Crystal; System; Method; Remark; Oxygen-17 quadrupolar coupling C_Q [MHz]; Quadrupole asymmetry parameter η
InGaZnO4 in a low-density amorphous state at 5.24 g/cm³; "O atom (of a hydroxyl; neighbours In at 2.11 Å (which has 4 O), In at 2.13 Å (5 O); H at 0.964 Å; 0.96 Å from the defect) at an O vacancy holding two H (charge +2; as one H on metal and a hydroxyl; the missing O was bonded to 2 In and 2 Zn; nearest metals In at 2.0 Å, In at 2.2 Å, Zn at 2.2 Å, Zn at 2.3 Å and Ga at 3.4 Å)"; DFT-r2SCAN; "such values missed their lab check; a learned potential made the glass"; -6.92; 0.41